Calculated properties

crystal & space group & case & theory & remark & result & experiment \\
\hline
Ag2CdSnTe3S & P1 & temperature: 300 & Boltzmann equation in the hybrid HSE06 & - & mean lattice thermal conductivity in HSE06 at 300 K 1 W/(m K); lattice thermal conductivity in its worst direction at 300 K by the Boltzmann equation in HSE06 0.93 W/(m K); ratio of the best direction's lattice thermal conductivity to the worst's at 300 K by the Boltzmann equation in HSE06 1.19; mean width of the phonons, as a share of their frequency, at 300 K by the Boltzmann equation in HSE06 5.62 %; share of the lattice thermal conductivity that is tunnelling between modes at 300 K by the Boltzmann equation in HSE06 7.44 % & - \\
Mg$_4$VO$_5$ & C2/m & temperature: 300 & Boltzmann equation in the hybrid HSE06 & without scattering by spins & mean lattice thermal conductivity in HSE06 at 300 K 27.0 W/(m K); lattice thermal conductivity in its worst direction at 300 K by the Boltzmann equation in HSE06 20.38 W/(m K); ratio of the best direction's lattice thermal conductivity to the worst's at 300 K by the Boltzmann equation in HSE06 1.64 & - \\
chalcopyrite CdGeP$_2$ & I$\bar{4}$2d & temperature: 300 & Boltzmann equation in the hybrid HSE06 & - & mean lattice thermal conductivity in HSE06 at 300 K 15.58 W/(m K); lattice thermal conductivity in its worst direction at 300 K by the Boltzmann equation in HSE06 15.56 W/(m K); ratio of the best direction's lattice thermal conductivity to the worst's at 300 K by the Boltzmann equation in HSE06 1.00; mean width of the phonons, as a share of their frequency, at 300 K by the Boltzmann equation in HSE06 0.65 %; share of the lattice thermal conductivity that is tunnelling between modes at 300 K by the Boltzmann equation in HSE06 0.81 % & thermal conductivity 0.11 W/(cm K) (polycrystal, 298.2 K, n-type, stoichiometric) \\
Zn3In2Te6 & C2 & temperature: 300 & Boltzmann equation in the hybrid HSE06 & - & mean lattice thermal conductivity in HSE06 at 300 K 3.8 W/(m K); lattice thermal conductivity in its worst direction at 300 K by the Boltzmann equation in HSE06 3.71 W/(m K); ratio of the best direction's lattice thermal conductivity to the worst's at 300 K by the Boltzmann equation in HSE06 1.07; mean width of the phonons, as a share of their frequency, at 300 K by the Boltzmann equation in HSE06 1.19 %; share of the lattice thermal conductivity that is tunnelling between modes at 300 K by the Boltzmann equation in HSE06 1.69 % & - \\
AsS2 & C2 & temperature: 300 & Boltzmann equation in the hybrid HSE06+D3 & relaxed again to a b axis 6% shorter than its try's & mean lattice thermal conductivity in HSE06 at 300 K 1.83 W/(m K); lattice thermal conductivity in its worst direction at 300 K by the Boltzmann equation in HSE06 0.49 W/(m K); ratio of the best direction's lattice thermal conductivity to the worst's at 300 K by the Boltzmann equation in HSE06 6.20; mean width of the phonons, as a share of their frequency, at 300 K by the Boltzmann equation in HSE06 2.35 %; share of the lattice thermal conductivity that is tunnelling between modes at 300 K by the Boltzmann equation in HSE06 7.67 % & - \\
ordered Mg$_{0.2}$Hg$_{0.8}$Te & I$\bar{4}$ & temperature: 300 & Boltzmann equation in the hybrid HSE06 & - & mean lattice thermal conductivity in HSE06 at 300 K 1.08 W/(m K); lattice thermal conductivity in its worst direction at 300 K by the Boltzmann equation in HSE06 1.03 W/(m K); ratio of the best direction's lattice thermal conductivity to the worst's at 300 K by the Boltzmann equation in HSE06 1.07; mean width of the phonons, as a share of their frequency, at 300 K by the Boltzmann equation in HSE06 6.38 %; share of the lattice thermal conductivity that is tunnelling between modes at 300 K by the Boltzmann equation in HSE06 8.05 % & - \\
Ca$_2$BeN$_2$ & C2/m & temperature: 300 & Boltzmann equation in the hybrid HSE06 & - & mean lattice thermal conductivity in HSE06 at 300 K 7.45 W/(m K); lattice thermal conductivity in its worst direction at 300 K by the Boltzmann equation in HSE06 5.57 W/(m K); ratio of the best direction's lattice thermal conductivity to the worst's at 300 K by the Boltzmann equation in HSE06 1.51; mean width of the phonons, as a share of their frequency, at 300 K by the Boltzmann equation in HSE06 1.75 %; share of the lattice thermal conductivity that is tunnelling between modes at 300 K by the Boltzmann equation in HSE06 4.11 % & - \\
ZnBeSe2 & P-4m2 & temperature: 300 & Boltzmann equation in the hybrid HSE06 & - & mean lattice thermal conductivity in HSE06 at 300 K 22.86 W/(m K); lattice thermal conductivity in its worst direction at 300 K by the Boltzmann equation in HSE06 18.64 W/(m K); ratio of the best direction's lattice thermal conductivity to the worst's at 300 K by the Boltzmann equation in HSE06 1.34; mean width of the phonons, as a share of their frequency, at 300 K by the Boltzmann equation in HSE06 0.55 %; share of the lattice thermal conductivity that is tunnelling between modes at 300 K by the Boltzmann equation in HSE06 0.21 % & - \\
ordered Mg$_{0.5}$Hg$_{0.5}$Te & I$\bar{4}$2d & temperature: 300 & Boltzmann equation in the hybrid HSE06 & - & mean lattice thermal conductivity in HSE06 at 300 K 1.23 W/(m K); lattice thermal conductivity in its worst direction at 300 K by the Boltzmann equation in HSE06 1.21 W/(m K); ratio of the best direction's lattice thermal conductivity to the worst's at 300 K by the Boltzmann equation in HSE06 1.02; mean width of the phonons, as a share of their frequency, at 300 K by the Boltzmann equation in HSE06 3.10 %; share of the lattice thermal conductivity that is tunnelling between modes at 300 K by the Boltzmann equation in HSE06 6.00 % & - \\
ZnTe & F-43m & temperature: 300 & Boltzmann equation in the hybrid HSE06 & - & mean lattice thermal conductivity in HSE06 at 300 K 17.29 W/(m K); lattice thermal conductivity in its worst direction at 300 K by the Boltzmann equation in HSE06 17.29 W/(m K); ratio of the best direction's lattice thermal conductivity to the worst's at 300 K by the Boltzmann equation in HSE06 1.00; mean width of the phonons, as a share of their frequency, at 300 K by the Boltzmann equation in HSE06 0.99 %; share of the lattice thermal conductivity that is tunnelling between modes at 300 K by the Boltzmann equation in HSE06 0.67 % & thermal conductivity 0.18 W/(cm K) (cubic, 300 K) \\
MnFeGaO$_4$ & Imma & temperature: 300 & Boltzmann equation in the hybrid HSE06 & without scattering by spins & mean lattice thermal conductivity in HSE06 at 300 K 16.25 W/(m K); lattice thermal conductivity in its worst direction at 300 K by the Boltzmann equation in HSE06 15.95 W/(m K); ratio of the best direction's lattice thermal conductivity to the worst's at 300 K by the Boltzmann equation in HSE06 1.04 & - \\
CuRhSnS$_4$ & P4$_1$22 & temperature: 300 & Boltzmann equation in the hybrid HSE06 & - & mean lattice thermal conductivity in HSE06 at 300 K 6.02 W/(m K); lattice thermal conductivity in its worst direction at 300 K by the Boltzmann equation in HSE06 5.91 W/(m K); ratio of the best direction's lattice thermal conductivity to the worst's at 300 K by the Boltzmann equation in HSE06 1.06; mean width of the phonons, as a share of their frequency, in HSE06 at 300 K 1.2 %; share of the lattice thermal conductivity that is tunnelling between modes at 300 K by the Boltzmann equation in HSE06 3.38 % & - \\